DFT results

- Li2CdGeTe4 (I-42m): Boltzmann equation in the hybrid HSE06 coherence fraction κC/κL at 300 K (HSE06, BTE) 1.43 %, max-to-min anisotropy ratio of the phonon thermal conductivity at 300 K from HSE06 BTE calculations 1.71, lowest directional lattice thermal conductivity at 300 K from the Boltzmann transport equation with HSE06 2.51 W m-1 K-1, phonon ⟨Γ/ω⟩ at 300 K (HSE06, BTE) 1.62 %, HSE06 lattice thermal conductivity κ_lat at 300 K, averaged over x, y and z 3.7 W m-1 K-1
- ordered In0.5Al0.5P (P-4m2, #115): Boltzmann equation in the hybrid HSE06 coherence fraction κC/κL at 300 K (HSE06, BTE) 0.15 %, max-to-min anisotropy ratio of the phonon thermal conductivity at 300 K from HSE06 BTE calculations 1.45, smallest eigenvalue of the HSE06 κl tensor at 300 K 30.3 W m-1 K-1, phonon ⟨Γ/ω⟩ at 300 K (HSE06, BTE) 0.54 %, direction-averaged lattice thermal conductivity κ_lat at 300 K from the HSE06 phonon BTE 39.47 W m-1 K-1
- HfNiBr6 (P-31c, #163): Boltzmann equation in the hybrid HSE06+D3 coherence fraction κC/κL at 300 K (HSE06, BTE) 7.83 %, mean phonon Γ/ω (HSE06, 300 K) 2.7 %
- ZnRaOSe (Cmcm, #63): Boltzmann equation in the hybrid HSE06 coherence fraction κC/κL at 300 K (HSE06, BTE) 10.02 %, max-to-min anisotropy ratio of the phonon thermal conductivity at 300 K from HSE06 BTE calculations 2.05, smallest eigenvalue of the HSE06 κl tensor at 300 K 1.27 W m-1 K-1, phonon ⟨Γ/ω⟩ at 300 K (HSE06, BTE) 4.15 %, direction-averaged lattice thermal conductivity κ_lat at 300 K from the HSE06 phonon BTE 1.91 W m-1 K-1
- NbY3O7 (C222_1, #20): Boltzmann equation in the hybrid HSE06 coherence fraction κC/κL at 300 K (HSE06, BTE) 27.71 %, max-to-min anisotropy ratio of the phonon thermal conductivity at 300 K from HSE06 BTE calculations 1.33, lowest directional lattice thermal conductivity at 300 K from the Boltzmann transport equation with HSE06 2.31 W m-1 K-1, phonon ⟨Γ/ω⟩ at 300 K (HSE06, BTE) 3.82 %, HSE06 lattice thermal conductivity κ_lat at 300 K, averaged over x, y and z 2.6 W m-1 K-1
- CdSe (P6_3mc, #186): Boltzmann equation in the hybrid HSE06 coherence fraction κC/κL at 300 K (HSE06, BTE) 3.84 %, max-to-min anisotropy ratio of the phonon thermal conductivity at 300 K from HSE06 BTE calculations 1.14, smallest eigenvalue of the HSE06 κl tensor at 300 K 6.63 W m-1 K-1, phonon ⟨Γ/ω⟩ at 300 K (HSE06, BTE) 2.85 %, direction-averaged lattice thermal conductivity κ_lat at 300 K from the HSE06 phonon BTE 7.25 W m-1 K-1 [expt.: CdSe (wurtzite, P63mc): thermal conductivity 0.09 W/(cm K) (300 K)]
- Ti2CoO5 (Cmcm, #63): Boltzmann equation in the hybrid HSE06 coherence fraction κC/κL at 300 K (HSE06, BTE) 8.66 %, phonon ⟨Γ/ω⟩ at 300 K (HSE06, BTE) 3.33 %
- ScGdO3 (Pnma, #62): Boltzmann equation in the hybrid HSE06 coherence fraction κC/κL at 300 K (HSE06, BTE) 11.74 %, phonon ⟨Γ/ω⟩ at 300 K (HSE06, BTE) 3.10 %